Calculated properties

We ran r2SCAN on CrRuB8 [Fdd2] and found that its atomic volume is 7.8 Å^3/atom.
We ran r2SCAN on tetragonal Be4Cu4GeNi5 [P4/mmm] and found that its atomic volume is 10.1 Å^3/atom.
When Na2MgNb4O8 [P2/c] is calculated with HSE06, the atomic volume is 10.9 Å^3/atom.
When monoclinic CN2Na2 [C2/m] is calculated with r2SCAN, the atomic volume is 12.7 Å^3/atom.